Simulation summary

Q: What does r2SCAN+rVV10 give for BaSn4Te5 (Immm)?
A: The nearest neighbours (Sn–Te) is 3.13 Å and the nearest neighbours (Ba–Te) is 3.25 Å.

Q: What does r2SCAN give for Ba2ZnGe2O7 (P-421m)?
A: The mean electron effective mass is 0.40 electron masses.

Q: What does r2SCAN+rVV10 give for CsZnGaAs$_{2}$ (C2/m, No. 12)?
A: The electrons per atom (filled shells, Ga 4p) is 1.9, the electrons per atom (filled shells, As 4s) is 1.6, the band centre from the valence band top (filled shells, As 4s) is -10.57 eV, the electrons per atom (filled shells, As 4p) is 4.2 and the band centre from the valence band top (filled shells, As 4p) is -2.56 eV.

Task: estimate the r2SCAN result for ScCu$_{2}$AgGa$_{2}$ (P$\bar{3}$m1, No. 164).
Answer: colour CIELAB (L*) 79, colour CIELAB (a*) 4, colour CIELAB (b*) 7 and colour CIELAB (C*) 8

Q: What does r2SCAN give for Co2CrGa (Fm-3m)?
A: The unscreened plasma energy of free electrons is 2.97 eV, the lowest plasmon is 16.62 eV, the sunlight absorbed by an opaque piece is 44 %, the daylight through a 10 nm film is 13 % and the mean interband ε2 from 800 to 2500 nm is 31.

Task: estimate the r2SCAN result for Y3NiAg2In3 (P-62m).
Answer: bulk modulus 82 GPa

Task: estimate the r2SCAN result for Ta$_{2}$NbRu$_{3}$ (P4/mmm, No. 123).
Answer: quadrupole coupling size (Nb) 12.3 MHz and highest NQR line (Nb) 2.05 MHz

Task: estimate the r2SCAN result for Pd$_{3}$BiP (Imma, No. 74).
Answer: field gradient Vzz (Bi) 37.8 ×10²¹ V/m², field gradient's asymmetry (Bi) 0.56, quadrupole coupling size (Bi) 386 MHz, highest NQR line (Bi) 62.6 MHz, field gradient Vzz (P) -3.42 ×10²¹ V/m² and field gradient's asymmetry (P) 0.36

Task: estimate the r2SCAN result for ScHfSi$_{2}$ (Amm2, No. 38).
Answer: states at the Fermi level per eV per atom of its element (Sc 3d) 0.55, states at the Fermi level per eV per atom of its element (Hf 5d) 0.63 and states at the Fermi level per eV per atom of its element (Si 3p) 0.081

Task: estimate the r2SCAN shifted to the HSE06 gap result for defect chalcopyrite MnGa$_{2}$S$_{4}$.
Answer: refractive index at 589 nm (across c) 2.39 and refractive index at 589 nm (along c) 2.37

Task: estimate the HSE06 result for K2Mo2O5(C2O4)2·2H2O (P21/c).
Answer: computed least direct gap 4.16 eV and computed band gap with spin-orbit coupling 4.15 eV

Q: What does HSE06 give for KNaEuNbO$_{5}$ (P4/nmm, No. 129)?
A: The computed least direct gap is 3.60 eV.

Task: estimate the r2SCAN result for Ca$_{5}$Ag$_{3}$ (I4/mcm, No. 140).
Answer: bulk modulus 32 GPa

Task: estimate the r2SCAN+U result for orthorhombic PrFeO$_{3}$.
Answer: electrons per atom (filled shells, Pr 5d) 1.2, band centre from the valence band top (filled shells, Pr 5d) -2.98 eV, electrons per atom (filled shells, Fe 3d) 5.7, band centre from the valence band top (filled shells, Fe 3d) -5.46 eV, electrons per atom (filled shells, O 2p) 5.0 and band centre from the valence band top (filled shells, O 2p) -2.46 eV

Q: What does r2SCAN+U give for FeF$_{4}$ (P2$_{1}$2$_{1}$2$_{1}$, No. 19)?
A: The electron density of states mass is 11 m_e, the effective density of conduction states at 300 K is 9.5e+20 per cm³, the distance to the next conduction band of its spin is 0.00 eV, the distance to the conduction bottom of the other spin is 1.02 eV, the hole mass is 1.6 m_e and the hole density of states mass is 1.1 m_e.

Q: What does r2SCAN give for La9InAl2 (P4/mmm)?
A: The mean Bader charge (La) is 0.55 e, the mean Bader charge (In) is -1.69 e and the mean Bader charge (Al) is -1.61 e.

Q: What does r2SCAN give for Nb$_{2}$CoB$_{2}$ (Immm, No. 71)?
A: The computed band gap is 0.00 eV.

Task: estimate the r2SCAN+U shifted to the HSE06 gap result for Na$_{3}$Cr$_{3}$VO$_{8}$ (C2, No. 5).
Answer: refractive index at 589 nm (perpendicular to the ab plane) 1.87, refractive index at 589 nm (at 3° from a) 2.11 and refractive index at 589 nm (along b) 2.11

Q: What does r2SCAN give for Hf$_{3}$CoAl$_{3}$Ge$_{2}$ (P$\bar{6}$2m, No. 189)?
A: The electrons per atom (filled shells, Hf 5d) is 3.2, the band centre from the Fermi level (filled shells, Hf 5d) is -2.84 eV, the electrons per atom (filled shells, Co 3d) is 7.9, the band centre from the Fermi level (filled shells, Co 3d) is -2.38 eV, the electrons per atom (filled shells, Al 3p) is 2.2 and the band centre from the Fermi level (filled shells, Al 3p) is -4.28 eV.

Task: estimate the r2SCAN result for CoMn$_{2}$S$_{4}$ (Imma, No. 74).
Answer: net magnetic moment 0.00 μB per atom

Task: estimate the r2SCAN result for SrZn$_{11}$Al (C2/m, No. 12).
Answer: plasma frequency 5.48 eV, rms Fermi velocity 9.55 ×10⁵ m/s, resistivity times mean free path 16.7 ×10⁻¹⁶ Ω m², lowest plasma frequency 4.65 eV, highest plasma frequency 6.80 eV and resistivity times mean free path along best axis 11.9 ×10⁻¹⁶ Ω m²

Task: estimate the r2SCAN result for SrMg$_{9}$Ag$_{3}$ (C2/m, No. 12).
Answer: plasma frequency 4.93 eV, rms Fermi velocity 6.61 ×10⁵ m/s, resistivity times mean free path 14.7 ×10⁻¹⁶ Ω m², lowest plasma frequency 4.76 eV, highest plasma frequency 5.23 eV and resistivity times mean free path along best axis 13.5 ×10⁻¹⁶ Ω m²

Task: estimate the r2SCAN result for Ti$_{5}$CoSn$_{3}$ (P6$_{3}$/mcm, No. 193).
Answer: resistivity times mean free path along worst axis 32.5 ×10⁻¹⁶ Ω m² and spin polarisation of current 1 %

Task: estimate the r2SCAN shifted to the HSE06 gap result for RhV$_{3}$O$_{9}$ (C2/c, No. 15).
Answer: refractive index at long wavelengths 2.30, electronic permittivity 5.30, refractive index at 589 nm 2.53, birefringence at long wavelengths 0.046, birefringence at 589 nm 0.079 and onset of direct absorption at 1 per μm 2.42 eV

Task: estimate the r2SCAN result for Cs$_{2}$RbNpO$_{5}$ (Immm, No. 71).
Answer: volume 21.6 Å³ per atom

Q: What does r2SCAN+rVV10 give for ordered Ta$_{4.5}$Nb$_{0.5}$Se$_{0.5}$S$_{1.5}$ (P4mm, No. 99)?
A: The volume is 17.4 Å³ per atom.

Q: What does HSE06 give for Rb$_{2}$MgSn (Cmcm, No. 63)?
A: The computed least direct gap is 0.71 eV, the computed band gap with spin-orbit coupling is 0.44 eV and the computed least direct gap with spin-orbit coupling is 0.71 eV.

Q: What does r2SCAN give for MnSiPO (Pmc2$_{1}$, No. 26)?
A: The electron density of states mass is 2.8 m_e, the effective density of conduction states at 300 K is 1.2e+20 per cm³, the distance to the next conduction band of its spin is 0.05 eV, the hole mass is 0.98 m_e, the hole density of states mass is 2.4 m_e and the effective density of valence states at 300 K is 9.3e+19 per cm³.

Task: estimate the r2SCAN result for CaBi6V4O20 (P-1).
Answer: electrons per atom (filled shells, O 2p) 4.9 and band centre from the valence band top (filled shells, O 2p) -2.42 eV

Q: What does r2SCAN give for CaCoGe$_{2}$ (Cmcm, No. 63)?
A: The interband ε2 (0.5 eV) is 51, the interband ε2 (0.75 eV) is 38, the interband ε2 (1 eV) is 27, the interband ε2 (1.25 eV) is 20, the interband ε2 (1.5 eV) is 17 and the interband ε2 (2 eV) is 9.3.

Task: estimate the r2SCAN+rVV10 result for C$_{8}$H$_{10}$N$_{2}$O$_{3}$ (Cc, No. 9).
Answer: bulk modulus 12 GPa

Task: estimate the r2SCAN result for Ti$_{2}$Cr$_{3}$Mn (R$\bar{3}$m, No. 166).
Answer: field gradient Vzz (Ti) -0.54 ×10²¹ V/m², field gradient's asymmetry (Ti) 0.00, quadrupole coupling size (Ti) 3.24 MHz, highest NQR line (Ti) 0.694 MHz, field gradient Vzz (Cr) -1.06 ×10²¹ V/m² and field gradient's asymmetry (Cr) 0.36